Simulation summary

compound & space group & case & functional & remark & result \\
\hline
nickel & Fm$\bar{3}$m, cubic & solute element Au at the (111)-oriented free surface, substitutional Au on a first-layer Ni site at the base of the {100}-microfaceted (A) step of unreconstructed (557), terrace width 12.0 Å, Au spacing 7.3 Å along the step & r2SCAN+rVV10 on rescaled PBEsol geometries & - & Au magnetic moment 0.0 μB \\
interstitial Au in amorphous Ti$_{37}$Al$_{27}$C$_{36}$ & - & optimized from starting points in the largest free-volume pockets, avg. over sites & DFT-r2SCAN & a learned potential made the glass & local magnetic moment of Au at the transition state of the lowest-barrier jump 0.0 μB; nearest-neighbor distance of Au at the saddle point of the lowest-barrier hop 2.41 Å \\
dititanium nitride & P4$_2$/mnm, tetragonal & migration of the gold interstitial & DFT-r2SCAN & - & local magnetic moment on Au in the most stable configuration 0.0 μB; defect-induced volume change upon relaxation, lowest-energy state 17.5 Å^3; closest Au-Ti contact in the lowest-energy structure 2.37 Å; closest Au-N contact in the lowest-energy structure 2.68 Å \\
tungsten disilicide & I4/mmm, tetragonal & migration of the gold interstitial & DFT-r2SCAN & - & Au magnetic moment at the saddle point 0.0 μB; V$_{rel}$ (saddle point) 27.7 Å^3; minimum Au-Si distance at the transition state 2.21 Å; minimum Au-W distance at the transition state 2.61 Å \\